Simulation summary

ωB97X-D3(BJ) gives the transition state of the gas-phase oxidative addition TaHCp2 + GeH4 → TaH2(GeH3)Cp2 (2-step triplet route, step 1) a Ge–H distance (bond broken in the reaction) of 1.59 angstrom, a Mayer bond order (MBO) of the Ge–H bond cleaved during the reaction of 0.68, a r(Ta–Ge) for the bond made in the reaction of 3.06 angstrom, a Mayer bond order of the Ta–Ge bond formed in the reaction of 0.36, a r(Ta–H) for the bond made in the reaction of 2.03 angstrom and a Mayer bond order of the Ta–H bond formed in the reaction of 0.27.